Simulation summary

formula & system & functional & remark & ionization potential [eV] \\
\hline
Bi$_{2}$SbAsSe$_{3}$Te$_{3}$ & sheet & DFT (PBEsol) & doubtful & 5.5 \\